LAK with a full core hole on r2SCAN geometries predicts that an O atom (neighbours Ga at 1.93 Å (which has 3 O), Ga at 1.97 Å (4 O), Zn at 2.10 Å (5 O), In at 2.27 Å (5 O); 2.87 Å from the defect) at an O vacancy (charge 0; the missing O was bonded to 2 Ga and 1 Zn; nearest metals Ga at 1.5 Å, Ga at 1.5 Å, Zn at 2.0 Å, Ga at 2.9 Å and Zn at 3.5 Å) in amorphous In-Ga-Zn oxide (In:Ga:Zn = 1:3:2) (remark: such values missed their lab check; a learned potential made the glass) has a chemical shift of the O K absorption edge onset vs. the same atom with the defect absent of -0.45 eV and a defect-induced shift of the same atom's O K-edge absorption centroid of -0.02 eV.
r2SCAN gives an In atom (bonded to 6 O; 3.48 Å from the defect) at interstitial H (charge -1; as H on metal; nearest metals Zn at 1.7 Å, Zn at 1.8 Å, Zn at 2.9 Å, Zn at 2.9 Å and In at 3.1 Å) in In-Ga-Zn oxide (amorphous, 5:1:6 metal atomic ratio) (remark: such values missed their lab check, which had only other elements; a learned potential made the glass; usually not the lowest form at this charge) a ¹¹⁵In quadrupole coupling C_Q (eQV_zz/h) of 138 MHz and an electric field gradient asymmetry parameter of 0.84.
RPBE on rescaled r2SCAN geometries gives one nitrogen atom introduced into the amorphous Ta4N structure (mean of the supercells, without zero-point correction) (remark: not checked against measurements; exchange with the host's own atoms wasn't searched, and may be easier; for H in metallic glasses such barriers are mostly above the measured ones; a learned potential made the glass) an overall activation barrier per atom for permeation from N2 in the gas phase of -0.17 eV and an activation barrier for diffusion of 1.99 eV.
r2SCAN+rVV10 gives a 3-atom Pt nanocluster on a single-layer 1T-PtSe2 nanosheet (most stable flat-lying geometry) a min. d(Pt–Pt), intracluster of 2.63 Å, a distance to the nearest surface Se atom of 2.35 Å, a q_B(cluster) of -0.26 e, a μ_spin(cluster), Hirshfeld of 0.0 μ_B and an adhesion energy from a single-point free-cluster reference at the supported geometry (positive if bound) of 5.04 eV.
r2SCAN+rVV10//rev-vdW-DF2 gives the reaction Si3H8* → SiH3SiHSiH3* + H* on Si-terminated C54-TiSi2(111) precovered with 3.7 N(CH3)2 per nm² (1.36 nm² cell) (remark: not checked against measurements; an adsorbed state may be short-lived; it may split as it lands; the surface itself rearranges; the layer rearranges into a higher form than its reference, and a lower one may exist) a reaction energy with each species adsorbed separately of 0.04 eV.
r2SCAN predicts that an O atom (bonded to 1 In and 2 Zn; 3.72 Å from the defect) at interstitial H (charge +1; as a hydroxyl; nearest metals Zn at 2.5 Å, Zn at 2.6 Å, Ga at 3.3 Å, Zn at 3.4 Å and In at 3.4 Å) in amorphous InGaZnO4 of low density (5.24 g/cm³) (remark: such values missed their lab check; a learned potential made the glass; includes a lasting rearrangement of the glass) has a nuclear quadrupole coupling constant C_Q of ¹⁷O of 5.09 MHz and an electric field gradient asymmetry parameter of 0.41.
binary-encounter-Bethe (BEB) theory on G0W0 levels//ωB97X-D3(BJ) predicts that gaseous PdCl (name: palladium monochloride) (remark: not checked against measurements) has an electron-impact TICS at 70 eV of 10.2 Å², an electron-impact TICS at 100 eV of 10.0 Å², an electron-impact TICS at 200 eV of 8.09 Å², an electron-impact TICS at 500 eV of 4.86 Å² and an electron-impact TICS at 1000 eV of 2.97 Å².
DD-r2SCAN predicts that the O(i)–Y(Al) center in α-aluminum oxide (most stable geometry for each charge state) (remark: the supercell may bias an open shell's anisotropy; not checked against measurements) has a lowest eigenvalue of the elastic dipole tensor in charge state +1, with the Fermi level at the VBM (positive for lattice expansion) of 30.4 eV, a median eigenvalue of P_ij for q = +1 and E_F = E_v (positive = lattice expansion) of 35.1 eV and a P_1 in the +1 charge state for E_F = E_v (elastic dipole principal values ordered P_1 ≥ P_2 ≥ P_3, positive for dilatation of the crystal) of 46.6 eV.
HSE06 on r2SCAN geometries gives an O atom (bonded to 2 In and 1 Ga; 1.71 Å from the defect) at an O vacancy (charge +2; the missing O was bonded to 2 In and 2 Ga; nearest metals Ga at 2.1 Å, In at 2.3 Å, Ga at 2.4 Å, In at 2.7 Å and Ga at 3.3 Å) in In-Ga-Zn oxide (amorphous, 2:3:1 metal atomic ratio) (remark: such values missed their lab check; a learned potential made the glass) a nuclear quadrupole coupling constant C_Q of ¹⁷O of 4.59 MHz.
rev-vdW-DF2 predicts that inward diffusion of Cl at the Ti(0001) surface (1.9 Cl atoms/nm², from its most stable site up to 2.15 Å deep to that 2.15 to 4.3 Å deep) (remark: not checked against measurements; magnetic, but relaxed without spin; a whole plane shifted sideways, so it may depend on the slab's size; not the effective barrier, as the route passes a lower minimum that would trap the atom) has a transition-state energy relative to the initial state, excluding zero-point energy of 1.15 eV.
optB88-vdW//rev-vdW-DF2 gives chd adsorbed on Ru(0001) precovered with 1.3 dmbd per nm² (1.59 nm² cell, chd: 1,3-cyclohexadiene, dmbd: 2,3-dimethylbutadiene) (remark: the same calculation in rev-vdW-DF2 missed its lab check on clean surfaces; the clean surface's cell may differ in width) an E_ads − E_ads(clean surface), positive if weaker of 0.20 eV.
HSE06 gives the N(O)–F(O) center in cubic scandia (space group Ia-3) (most stable geometry for each charge state) (remark: the supercell may bias an open shell's anisotropy; not checked against measurements) a thermodynamic transition level ε(0/-1) relative to the valence band maximum at a hydrostatic volumetric strain of -1.5% of 5.638 eV, a thermodynamic transition level ε(0/-1) relative to the valence band maximum at a hydrostatic volumetric strain of +1.5% of 5.525 eV, a defect level (0/-1) above E_v with -2% biaxial strain in the (001) plane, in the energetically preferred orientation of 5.588 eV, a defect level (0/-1) above E_v with +2% biaxial strain in the (001) plane, in the energetically preferred orientation of 5.387 eV, a Fermi level above E_V at which the stable charge state changes between 0 and -1, for the lowest-energy defect orientation at -1% strain under uniaxial stress along [110] of 5.571 eV and a Fermi level above E_V at which the stable charge state changes between 0 and -1, for the lowest-energy defect orientation at +1% strain under uniaxial stress along [110] of 5.546 eV.
B3LYP-D4/C-PCM predicts that the first intermediate in the aqueous cleavage of the Si-N bond of SiF3-NHSi(OH)3 (a cluster model of silicon nitride) by water (helped by H3PO4) (3 further explicit waters, etchant at 1 mol/L, associative path; at this point: adduct) has a Si(central)–N(leaving) bond length of 1.716 Å, a length of the new Si-O bond of 1.836 Å and an angle of the new bond relative to the bond to the leaving group of 91 °.
r2SCAN on r2SCAN+rVV10 geometries gives a surface Cu atom (bonded to 9 Cu, and to Br of the adsorbate; level with the adsorbate-free surface's top heavy atom; one of 3 alike) beside reacted SiH2Br2 (split into BrH2Si (on Cu) and Br (on Cu)) on pristine Cu(111) (at a coverage of 1.14/nm²) (remark: other products may be lower) a Bader effective charge of copper in the ground state of 0.10 e, a Bader charge on Cu in the core-hole state, including the charge of the hole of 0.60 e and an initial-state ΔBE(Cu 2p3/2) range across like atoms (max − min) of 0.06 eV.
HSE06 predicts that the H(i)–Sn(Ga) center in wurtzite gallium nitride (spin-polarized, total moment 1 μB at charge state +1 and 0 μB at charge state 0, not the lowest-energy structure but a metastable one at charge state 0) (remark: one charge is never the lowest (negative U); such values missed their lab check) has a full width at half maximum of the emission band at 0 K for hole capture at charge 0 of 0.44 eV.
r2SCAN+rVV10 gives a single B adatom on monolayer 1T-HfS2 (remark: not checked against measurements; may depend on the cell and k-mesh) an adatom adsorption energy, E_ads = E(slab+atom) − E(slab) − E(atom) of -3.047 eV.
r2SCAN+rVV10//rev-vdW-DF2 predicts that the reaction Co(CH2CHCH2)(CO)2* → Co(CH2CHCH2)(CO)* + CO* on Co/Si-terminated CoSi2(110) (remark: the same calculation in rev-vdW-DF2 missed its lab check; the saddle is mainly another motion than the bond's breaking) has a reaction barrier measured from the adsorbed reactant of 0.62 eV.
r2SCAN+rVV10 predicts that a C atom (in C2H6O2Sb; bonded to 3 H and C) of the adsorbed product of the step O-Sb(OEt)2* + H2O → O-Sb(OH)(OEt)* + EtOH (earlier: Sb(OEt)3 binds at O-H and loses OEt as EtOH) on α-cristobalite SiO2(101) with 4.9 single silanols per nm² (coverage 0.61 per nm²) (remark: the product may have lower forms) has an internuclear distance of the carbon-hydrogen bond of 1.09 Å, an internuclear distance of the carbon-carbon bond of 1.51 Å and a vertical offset Δz from the highest non-H atom of the pre-adsorption surface of 1.6 Å.
PBEsol ΔSCF on r2SCAN geometries predicts that the Sr(Hf)–N(O) center in monoclinic hafnia (charge -1, on the O site with 3 Hf at 2.04 to 2.14 Å, atom: Sr with 6 O at 2.27 to 2.64 Å and 1 N at 2.68 Å, part of the defect) (remark: such values missed their lab check, which had only other elements) has a Sr 3d core-level binding energy shift relative to substitutional Sr on the Hf site in charge state -2 of 1.25 eV.
HSE06-D3(BJ)//r2SCAN+rVV10 predicts that the etch step F(g) → F (on its neighbour Si), with the surface's Si-Si parted (the first reaction of F• near the Si-Si back bond of (*Si)2(*SiH)SiF) on Si(100)-(2×1), with one H on each dimer atom (1.18 nm² cell) (remark: not checked against measurements; its electronic state is in doubt) has a product energy with respect to the separated reactants of -3.16 eV.
r2SCAN+rVV10 gives tetragonal (P42/nmc) Hf0.5Zr0.5O2 with Sr on 6.25% of the cation sites and compensating vacancies on 3.12% of the O sites (clamped to the polar phase's (001) plane at +2% biaxial strain, in its own lowest orientation, one quasi-random Hf15Zr15Sr2O62 cell) (remark: the tetragonal cell is distorted, and is tetragonal only on average) an effective coordination number around O of 3.2 and an average bond length of O of 2.146 Å.
LAK on r2SCAN geometries predicts that a Zn atom (bonded to 4 O; to 5 O without the defect; 3.81 Å from the defect) at an O vacancy holding one H (charge +1; as H on metal; the missing O was bonded to 3 In and 2 Zn; nearest metals Zn at 1.9 Å, In at 2.1 Å, In at 2.5 Å, In at 2.7 Å and Zn at 2.7 Å) in amorphous oxide of In and Zn in the atomic ratio 1:2 (remark: such values missed their lab check; a learned potential made the glass) has a ⁶⁷Zn C_Q of 22.8 MHz.
r2SCAN+rVV10//rev-vdW-DF2 predicts that adsorbed Mo(acac)3 → adsorbed Mo(CH3C(O)CC(CH3)O)(acac)2 + adsorbed H on Mo(110) pre-covered by H at 9.1 nm⁻² (1.75 nm² cell, acac: acetylacetonate) (remark: the same calculation in rev-vdW-DF2 missed its lab check on clean surfaces' barriers) has a reaction barrier measured from the adsorbed reactant of 0.65 eV, a transition-state energy referenced to the vapor-phase reactant of -5.05 eV and a ΔE_a,app (covered − clean), with gas-phase reference states of 1.36 eV.
r2SCAN predicts that the Ti(Al)–Si(Al) center in wurtzite aluminum nitride (space group P6_3mc) (charge +1, C1 symmetry, atom: the defect's Si, with 4 N as neighbours) has an Einstein wavenumber ν̃_E in the stiffest direction with the remaining atoms held fixed of 573 cm-1, an Einstein wavenumber along the intermediate principal axis (all other atoms fixed) of 551 cm-1 and a single-atom vibrational frequency in the softest direction with all other atoms frozen of 537 cm-1.
B3LYP-D4/C-PCM predicts that the second transition state in the aqueous cleavage of the Si-H bond of Si(SiH3)(SnH3)(OH)-H (a cluster model of SiGeSn) by F⁻ (3 further explicit waters, etchant at 1 mol/L, associative path; at this point: Si-H breaks and 3 H transfers) has a Si(central)–H(leaving) bond length of 2.066 Å and a magnitude of the unstable-mode frequency of 610 cm-1.
HSE06 predicts that an Ar(i) center in bromellite (beryllium oxide) (remark: the carriers may be the host's own; a lower state may be missing; the host's gap may be too narrow; the guest may have taken a host atom's site; this method missed its lab check) has a (2+/0) thermodynamic transition level above the valence band edge of 3.31 eV and a (2+/0) thermodynamic transition level below the conduction band edge of 6.26 eV.
r2SCAN-D4//ωB97X-D3(BJ) gives the gas-phase dissociative ionization e⁻ + NbF4(OtBu) → NbF3(OtBu)⁺ + F + 2 e⁻ (remark: not checked against measurements) a thermodynamic threshold energy at 0 K of 12.14 eV.
r2SCAN+rVV10//rev-vdW-DF2 predicts that solid Na(C10H20O5)(hfac) (C10H20O5 has SMILES C1COCCOCCOCCOCCO1) (molecular crystal, space group P-1, 2 formula units per primitive cell, an ordered model of a disordered crystal) (remark: the same calculation in rev-vdW-DF2 missed its lab check on differences between like compounds) has an E_sub (no ZPE or thermal corrections) of 168.5 kJ/mol and an enthalpy of sublimation at 298 K of 162.0 kJ/mol.
HSE06 on r2SCAN geometries gives a Zn atom (bonded to 5 O; to 4 O without the defect; 3.35 Å from the defect) at an O vacancy (charge +2; the missing O was bonded to 3 Ga; nearest metals Ga at 1.7 Å, Ga at 1.9 Å, Ga at 2.5 Å, Ga at 3.3 Å and Zn at 3.3 Å) in amorphous oxide of Ga and Zn in the atomic ratio 2:1 (remark: such values missed their lab check; a learned potential made the glass; includes a lasting rearrangement of the glass) a ⁶⁷Zn C_Q of -15.1 MHz.
PBEsol on r2SCAN geometries gives Sn substituted at the Ni position in non-crystalline Ni50Zr50 (arithmetic mean over sites) (remark: not checked against measurements; a learned potential made the glass; only 2 sites gave a value) an E_sub with μ_Sn and μ_Ni set to the bulk elements of 0.45 eV.
LAK with a full core hole on r2SCAN geometries gives an O atom (neighbours Zn at 2.04 Å (which has 5 O), In at 2.10 Å (5 O), In at 2.18 Å (5 O), In at 2.28 Å (5 O); 2.36 Å from the defect) at an O vacancy (charge +2; the missing O was bonded to 4 In; nearest metals In at 2.3 Å, In at 2.4 Å, In at 2.5 Å, In at 2.6 Å and Ga at 3.5 Å) in In-Ga-Zn oxide (amorphous, 3:1:2 metal atomic ratio) (remark: such values missed their lab check; a learned potential made the glass) a chemical shift of the O K absorption edge onset vs. the same atom with the defect absent of -0.28 eV and a defect-induced shift of the same atom's O K-edge absorption centroid of -0.17 eV.
HSE06-D3(BJ)//r2SCAN+rVV10 predicts that the ligand transfer F* + HI → I* + HF, which hands I to the added Zr atom (originally bonded to 6 F) on β-ZrF4(100) with one added ZrF4 unit (1.54 nm² cell) (remark: r2SCAN+rVV10 missed its lab check on barriers) has an E(TS) − E(adsorbed state) of 0.41 eV, a saddle-point energy relative to the separated reactants of 0.02 eV, a reverse activation energy from the adsorbed products of 0.25 eV and a highest overall barrier between any state and a later state, with the desorption step counted of 0.66 eV.